First-principles data

Q: What does AM05 give for Ge3Si in No. 156 (+2% biaxial strain in the (0001) plane)?
A: The strain energy per atom is 9.543 meV/atom and the average in-plane stress (σ_xx + σ_yy)/2 (tensile > 0) is 3.258 GPa.